DFT results

crystal	space group	case	method	remark	result
MnP-type platinum silicide	-	Al(Pt) defect, sublattice concentration 1/16	PBEsol	doubtful	DOS within ~0.4 eV of E_F 0.260 states/eV per atom
rhombohedral SrHgO₂	R3̄m	-	vdW-DF-C09	-	calculated smallest direct gap 2.766 eV
rhombohedral copper disulfide	R3̄m	(101̄0) surface, 8.4-Å-thick slab	r2SCAN+D3(BJ)-ATM	doubtful: the cells may differ in a second way, such as a distortion that only some of them made, so their differences needn't come from the stated change	DOS within ~0.2 eV of E_F 0.349 states/eV per atom
Sc6PdSi2	P-62m	(10-10) surface, 12.6 Å film	r2SCAN	-	mean NN distance 2.728 Å; slab thickness between the outermost nuclei 11.11 Å; minimum atomic pair distance r_min 2.659 Å
Cu2ZnGa2S5	Cm	-	rSCAN	-	median of the optical transition energies 5.894 eV
barite (barium sulfate)	-	(001) surface, 3.6-Å-thick slab	OFR2	-	calculated E_g 4.5 eV
orthorhombic Cd₂GeAs₄	Pnma	Ag(Cd) defect, sublattice concentration 1/8	PET-MAD-S 1.6 (machine-learned potential)	-	substitution energy 0.7 eV
Al2AsN	Cm	-	r2SCAN	-	mean bond length at the N site for 4-fold coordination 1.948 Å; mean bond length at the As site for 4-fold coordination 2.424 Å
Zn2SSe	P1	neutral Zn-on-Se antisite (site 2 of 3), 36-atom cell	r2SCAN+D4	-	maximum site-projected spin moment 0.246 μ_B
cubic CrAsTe	P2₁3	-	HSE06	-	calculated E_g 1.2 eV
orthorhombic lead tetraborate	Pmn2₁	In(Pb) defect, sublattice concentration 1/4	r2SCAN+rVV10	-	net spin magnetic moment per cell 1 μ_B; maximum site-projected spin moment 0.286 μ_B
monoclinic ScBi₂AlO₆	P2₁/c	Pb(Bi) defect, sublattice concentration 1/8	r2SCAN	-	net spin magnetic moment per cell 1 μ_B; maximum site-projected spin moment 0.165 μ_B
zinc metagermanate ilmenite	-	Nb(Ge) defect, with 7.14% niobium	r2SCAN	-	calculated widest band gap in the vicinity of the Fermi level 3.167 eV; calculated energy of the lowest unoccupied state relative to the highest occupied state 0.000 eV
VHf2Se6	P-31m	-	r2SCAN+rVV10	doubtful	DOS within ~0.4 eV of E_F 0.367 states/eV per atom
trigonal Nb₂CuCS₂	P3m1	-	LDA	-	DOS within ~0.4 eV of E_F 0.292 states/eV per atom
Nb6MnRh	Pm-3	neutral Rh vacancy, 32-atom cell	PBEsol	-	DOS within ~0.4 eV of E_F 1.058 states/eV per atom
orthorhombic CaAu₅Ga₂	Immm	-	LDA	-	DOS within ~0.4 eV of E_F 0.388 states/eV per atom
tetragonal GeSiC	I4̄m2	(100) surface, 5.0-Å-thick slab	PBEsol	-	electron work function 5.0 eV
orthorhombic Ti₃Pt₂Zn	Pmma	-	LDA	-	DOS within ~0.4 eV of E_F 0.968 states/eV per atom
tetragonal BaAg₂Al₂	I4/mmm	V(Ba)⁰ defect, 25-atom supercell, elemental reference states	MS-B86bl	doubtful: it includes the strain energy of another functional's geometry	defect formation energy 3.3 eV
cubic ScHfIrCo	F4̄3m	Ir(Hf)⁰ defect, 32-atom supercell, elemental reference states	r2SCAN	-	defect formation energy 1.9 eV
tetragonal CsBr₂F	P4/mmm	-	HSE06	-	a-axis length 4.326 Å; c-axis lattice parameter 7.352 Å; mass per unit volume 3.762 g/cm^3; mean NN distance 2.560 Å; mean bond length at the Br site for 2-fold coordination 2.422 Å
monoclinic InGaTe₃	P2₁/c	(001) surface, 16.6-Å-thick slab	r2SCAN	-	IP 5.3 eV
orthorhombic CuBSSe	I2₁2₁2₁	-	PBEsol	doubtful: two programs disagree under PBEsol	m_e* 0.39 mₑ
tetragonal Cu₂PdSiTe₄	I4̄2m	Cu(Si)⁰ defect, 32-atom supercell, elemental reference states	vdW-DF-cx	doubtful: it includes the strain energy of another functional's geometry	defect formation energy 0.8 eV
cubic NaCrF₆	Fm3̄m	-	r2SCAN-L	doubtful: it includes the strain energy of another functional's geometry	E_f -2.5 eV per atom
tetragonal BaPt₂As	I4̄2d	(110) surface, 7.3-Å-thick slab	PET-OMAD-S (machine-learned potential)	-	surface formation energy 0.9 J m-2
rhombohedral MgSc₄AgZn₂	R3̄m	(112̄0) surface, 11.9-Å-thick slab	r2SCAN	-	DOS within ~0.2 eV of E_F 0.934 states/eV per atom
tetragonal CoPtCu₂	P4mm	(110) surface, 5.6-Å-thick slab	EAM (force field)	-	surface formation energy 2.1 J m-2
spinel ZnGa2O4	Fd-3m	V substituting for Zn, 1 in 4	WC	doubtful: it includes the strain energy of another functional's geometry	substitution energy 0.8 eV
tetragonal Zr₂AgIn	I4/mmm	Mg(In) defect, sublattice concentration 1/8	r2SCAN+rVV10	-	DOS within ~0.4 eV of E_F 0.914 states/eV per atom
monoclinic Zr₄Pt₂NiPd	Pm	-	HSE06	-	mean atomic volume 18 Å3/atom